When La₂PdZnAs₂O₂ (space group #115) (-0.8% uniaxial strain along [100]) is calculated with DFT (r2SCAN), the average DOS within approximately ±0.2 eV of the Fermi level is 0.444 states/eV per atom. We ran DFT-PBEsol on Ba₂HfTaO₆ (space group #123) and found that its average DOS within approximately ±0.2 eV of the Fermi level is 0.224 states/eV per atom, its G_H is 95.43 GPa, its aggregate Young's modulus Y (VRH) is 243.6 GPa, its elastic stiffness coefficient c11 is 301.9 GPa, its elastic stiffness coefficient c12 is 149.6 GPa and its elastic stiffness coefficient c13 is 92.20 GPa. When IrZnCuGa (space group F-43m) is calculated with hybrid DFT (HSE06), the average DOS within approximately ±0.2 eV of the Fermi level is 0.313 states/eV per atom and the mean Fermi velocity ⟨v_F⟩ is 10.10 10⁵ m/s. When Pt₆InAl (space group #123) is calculated with MVS, the average DOS within approximately ±0.2 eV of the Fermi level is 0.685 states/eV per atom. When TaTiVSi6 (space group Fmm2) is calculated with DFT (r2SCAN), the average DOS within approximately ±0.2 eV of the Fermi level is 0.415 states/eV per atom. We ran DFT (r2SCAN) on elemental barium-I (-1.5% biaxial strain in the (001) plane) and found that its average DOS within approximately ±0.2 eV of the Fermi level is 1.252 states/eV per atom, its mean Fermi velocity ⟨v_F⟩ is 3.932 10⁵ m/s, its directionally averaged bare plasma frequency is 2.944 eV, its basal-plane Drude plasma energy ħω_p is 2.919 eV, its bare c-axis plasma frequency ω_p,c is 2.993 eV and its direction-averaged resistivity scaling figure of merit (ρ_0λ) is 24.89 10⁻¹⁶ Ω m². When Mg₂ScIn (space group #123) is calculated with MVS, the average DOS within approximately ±0.2 eV of the Fermi level is 0.482 states/eV per atom and the mean Fermi velocity ⟨v_F⟩ is 6.291 10⁵ m/s. We ran WC on CoAl₂Si (space group #194) and found that its average DOS within approximately ±0.2 eV of the Fermi level is 0.430 states/eV per atom.